Simulation summary

| formula | system | theory | remark | common logarithm of an upper bound on the high-pressure-limit rate constant in s⁻¹ at 200 °C | common logarithm of an upper bound on the high-pressure-limit rate constant in s⁻¹ at 300 °C | common logarithm of an upper bound on the high-pressure-limit rate constant in s⁻¹ at 400 °C |
|---|---|---|---|---|---|---|
| the gas-phase reaction Rh(thd)(cod) → Rh(cod) + thd | cod: 1,5-cyclooctadiene, thd: 2,2,6,6-tetramethyl-3,5-heptanedionato | a collision-limit estimate on PBE0-D3(BJ) | not checked against measurements | -24.0 | -15.8 | -10.1 |
| gas-phase reaction SiH3I → SiH2I + H | - | a collision-limit estimate on ωB97M-V//PBE0-D3(BJ) | not checked against measurements | -24.4 | -17.2 | -12.0 |